DFT results

crystal, space group, case, theory, remark, result
intermetallic Y2Ga3Al3, Pmmm, "neutral Al-on-Y antisite, 32-site supercell", r²SCAN, -, mean outward shift of the defect site's first shell of neighbours -0.120 Å; largest shift of a host atom 0.138 Å
titanium fluoride TiF, -, "O-for-F substitution in a sheet, substitution level 1/18", PBEsol, doubtful, work function 4.51 eV
AlRbPH, P63mc, "(11-20)-oriented surface, film thickness 7.9 Å", HSE03, -, theoretical smallest direct gap 2.376 eV
zirconium manganese antimonide Zr5MnSb2, I4/mcm, -, PBEsol, -, lattice constant a 11.00 Å; lattice constant c 5.442 Å; density 7.609 g/cm³; mean distance to the nearest neighbour 2.771 Å; shortest distance between two atoms 2.721 Å
Li2CuSn2, I41/amd, -, PBEsol, -, formation energy -0.33 eV per atom
intermetallic Fe3Co3Ni, I4mm, -, PBEsol, -, net magnetic moment 1.93 μB per atom
Cd2Mg2SeTe3, Pmm2, "neutral Te monovacancy (site 2 of 2), 32-site supercell", revTPSS, -, theoretical widest gap near the Fermi level 1.651 eV; theoretical gap between filled and empty levels 1.651 eV
Ti5Si, Cmmm, "(100) surface, 9.8 Å film", r2SCAN+rVV10, -, surface energy 2.04 J/m²
niobium palladium sulfide Nb3PdS6, R-3, "(11-20)-oriented surface, film thickness 11.6 Å", r²SCAN, -, work function 5.35 eV
PbClBr, Pnma, "In-for-Pb substitution, substitution level 1/8", HISS, -, theoretical widest gap near the Fermi level 1.683 eV; theoretical gap between filled and empty levels 1.508 eV; net spin moment of the cell 1 μB; largest spin moment on one atom 0.397 μB
intermetallic HfTaV, P3m1, -, PBEsol+SOC, -, net magnetic moment 0.14 μB per atom
AlB2-type ScB2, P6/mmm, "F-for-B substitution, substitution level 1/16", HSE12s, -, density of states within about 0.4 eV of the Fermi level 0.215 states/eV per atom
TiHfMoNbO8, P2, -, r²SCAN, -, formation energy -3.01 eV per atom
strontium iridium silicide SrIr2Si2, I4/mmm, "(1 0 0)-oriented surface, film thickness 12.3 Å", HSE06, -, work function 4.10 eV
hafnium platinum sulfide HfPt2S6, R-3, "nanosheet, layer count 3", HISS+SOC, -, ionization potential 7.10 eV
Mg2Cd3S4Se, R3m, "(11-20) surface, 4.1 Å film", LDA, doubtful: it includes the strain energy of another functional's geometry, surface energy 0.55 J/m²